Simulation summary

* gaseous CoFCl(tmeda), name: chlorofluoro(tetramethylethylenediamine)cobalt: ωB97M-V//ωB97X-D3(BJ) Co 3d character of the vertically ionized orbital 86 %, Cl 3p character of the vertically ionized orbital 8 %, F 2p character of the vertically ionized orbital 6 %, RMS radius of the vertically ionized orbital 1.1 Å
* gaseous Co(CO)2(NO)(thf), name: dicarbonyl(nitrosyl)(tetrahydrofuran)cobalt: ωB97M-V//ωB97X-D3(BJ) (remark: spin-contaminated) Co 3d character of the vertically ionized orbital 52 %, N 2p character of the vertically ionized orbital 22 %, O 2p character of the vertically ionized orbital 18 %, C 2p character of the vertically ionized orbital 4 %, RMS radius of the vertically ionized orbital 1.6 Å